Task: estimate the hybrid DFT (HSE06) result for YGa4ScN6 (C2/m) (remark: doubtful: the cell and its end members may not have kept one structure).
Answer: mixing energy relative to Y5ScN6 and Ga5ScN6 in the C2/m structure 66.20 meV per atom

Task: estimate the hybrid DFT (HSE06) result for monoclinic Y2Ga3ScN6 (C2, #5) (remark: doubtful: the cell and its end members may not have kept one structure).
Answer: mixing energy relative to Y5ScN6 and Ga5ScN6 in the C2/m structure 96.66 meV per atom